* Sr2MnSnO6 in I4/m: PBEsol+DMFT largest screened d-shell local moment in the paramagnetic phase 2.972 Bohr magnetons, largest instantaneous d-electron local moment 3.169 Bohr magnetons
* ordered Al$_{3}$Mo$_{0.5}$W$_{0.5}$Co$_{2}$ in I4/mmm: PBEsol+DMFT largest screened d-shell local moment in the paramagnetic phase 0.239 Bohr magnetons, largest instantaneous d-electron local moment 1.737 Bohr magnetons, mass enhancement factor 1.374